DFT results

Formula & Space group & Case & Theory & Remark & Formation energy E$_f$ [eV] \\
\hline
SiGe & P3m1, no. 156 & neutral germanium-on-silicon antisite defect, 36-site supercell, μ_Si at the Si-rich limit & DFT-PBEsol & - & -0.1 \\
Sr3GeSe4 & Pmn21 & neutral Ge vacancy, 32-atom cell, from the pure elements & DFT-PBEsol & doubtful: the cell, or its vacuum, may be too small for this result & 1.4 \\
ZrRu$_2$Sn & P4/mmm, no. 123 & neutral ruthenium-on-tin antisite defect, pure-element reservoirs, 32-atom supercell & vdW-DF3-opt1 & - & 2.1 \\
Sr2PdAg3Sb4 & P-4m2 & neutral Pd vacancy, 40-atom cell, from the pure elements & DFT-r2SCAN & - & 1.0 \\
Zr$_2$NbSi$_2$ & P4/mbm, no. 127 & neutral hydrogen at an interstitial site, pure-element reservoirs, 30-atom supercell & DFT-r2SCAN & - & -0.9 \\
La$_6$Sb$_2$AsTe$_3$ & P-1, no. 2 & neutral tellurium-on-antimony antisite defect, pure-element reservoirs, 36-atom supercell & DFT-HSE06 & doubtful: it includes the strain energy of another functional's geometry & -0.5 \\
La$_5$AlSe$_8$ & I-4, no. 82 & neutral selenium vacancy (site 2 of 2), pure-element reservoirs, 28-atom supercell & DFT-PBEsol & - & 3.7 \\
BaNi$_4$Ga$_6$ & P-6m2, no. 187 & neutral nickel vacancy (8-fold site), pure-element reservoirs, 33-atom supercell & MACE-MPA-0 (machine-learned potential) & - & 0.8 \\
In$_2$Ga$_2$S$_3$Te & P3m1, no. 156 & neutral gallium-on-tellurium antisite defect, pure-element reservoirs, 32-atom supercell & r2SCAN+D4 & - & 2.2 \\
La$_2$RhNiB$_2$N$_2$ & P-4m2, no. 115 & neutral nitrogen vacancy, pure-element reservoirs, 32-atom supercell & DFT (LDA) & doubtful: it includes the strain energy of another functional's geometry & 3.6 \\
FeIrGa & P-62m & neutral Fe vacancy, 27-atom cell, from the pure elements & r2SCAN+rVV10 & doubtful: it includes the strain energy of another functional's geometry & 1.4 \\
In$_{12}$GaSn$_3$ & P4/mmm, no. 123 & neutral interstitial gallium, pure-element reservoirs, 32-atom supercell & PET-MAD-S 1.6 (machine-learned potential) & - & 0.4 \\
MnAu$_4$Al$_2$ & I4/mmm, no. 139 & neutral aluminum vacancy, pure-element reservoirs, 28-atom supercell & PET-OMat-S (machine-learned potential) & - & 1.4 \\
Ag$_{14}$SnGe & Amm2, no. 38 & neutral silver vacancy (site 5 of 7), pure-element reservoirs, 32-atom supercell & DFT-HSE06 & doubtful: it includes the strain energy of another functional's geometry & 0.9 \\
Fe$_4$Co$_5$Ni$_7$ & P2/m, no. 10 & neutral iron-on-nickel antisite defect (site 4 of 4), pure-element reservoirs, 32-atom supercell & DFT-PBEsol & - & 0.3 \\
La$_{10}$Sn$_4$O$_3$ & I4/mmm, no. 139 & neutral interstitial lanthanum, pure-element reservoirs, 34-atom supercell & DFT-r2SCAN & - & 0.6 \\
BaAu$_3$Ga$_2$ & P6/mmm, no. 191 & neutral hydrogen at an interstitial site, pure-element reservoirs, 36-atom supercell & PET-MAD-S 1.6 (machine-learned potential) & - & 0.5 \\
ZrTa$_3$C$_4$ & Pmmm, no. 47 & neutral tantalum vacancy (site 1 of 2), pure-element reservoirs, 32-atom supercell & DFT-HSE06 & doubtful: it includes the strain energy of another functional's geometry & 5.1 \\
SrAg$_3$Ga$_9$ & P-1, no. 2 & neutral gallium vacancy (10-fold site), pure-element reservoirs, 26-atom supercell & PBEsol+D3(BJ) & doubtful: it includes the strain energy of another functional's geometry & 0.3 \\
HfRh$_6$Ge$_3$P & P-6m2, no. 187 & neutral rhodium vacancy (11-fold site), pure-element reservoirs, 33-atom supercell & DFT-HSE06 & doubtful: it includes the strain energy of another functional's geometry & 1.9 \\
Ti3V2CN4 & I4mm & neutral V vacancy (next to 6 N), 50-atom cell, from the pure elements & DFT (LDA) & doubtful: it includes the strain energy of another functional's geometry & 2.2 \\
Mo$_4$SSe$_4$Te$_3$ & Cm, no. 8 & neutral molybdenum-on-tellurium antisite defect (site 1 of 3), pure-element reservoirs, 24-atom supercell & BEEF-vdW & doubtful: it includes the strain energy of another functional's geometry & 3.7 \\
InGaAs$_2$ & Pmc2$_1$, no. 26 & neutral arsenic vacancy (site 2 of 2), pure-element reservoirs, 32-atom supercell & DFT-r2SCAN & - & 2.9 \\
PdAu3Cu2In3 & P-62m & neutral Au-on-In antisite, 27-atom cell, from the pure elements & WC & doubtful: it includes the strain energy of another functional's geometry & 0.2 \\